Formula & System & Method & Remark & Segregation energy from a substitutional site in bulk RuAl (negative if bound) (most stable site) [eV] \\
\hline
Si_Ru at the Σ5 (310)[001] STGB of CsCl-type RuAl & one segregated atom for every 0.84 nm² of boundary & GGA-PBEsol & not checked against measurements & -1.66 \\